## gas-phase electron-impact dissociative ionization NF2Cl + e⁻ → Cl⁺ + NF2 + 2e⁻
ωB97M-V//ωB97X-D3(BJ) results
remark: not checked against measurements
0 K thermochemical threshold energy: 14.49 eV

## dissociative electron attachment to gas-phase GeS2 yielding GeS⁻ + S
r2SCAN-D4//ωB97X-D3(BJ) results
remark: not checked against measurements
0 K thermochemical threshold energy: 2.14 eV

## gas-phase dissociative ionization e⁻ + SiHMe(OEt) → SiHMe + OEt⁺ (rearranged) + 2 e⁻
PBE0-D3(BJ)//ωB97X-D3(BJ) results
remark: not checked against measurements
0 K thermochemical threshold energy: 10.14 eV

## gas-phase ion-pair formation e⁻ + GeCl3(OEt) → GeCl2(OEt)⁺ + Cl⁻ + e⁻
B2GP-PLYP-D3(BJ)//ωB97X-D3(BJ) results
remark: not checked against measurements
0 K thermochemical threshold energy: 8.21 eV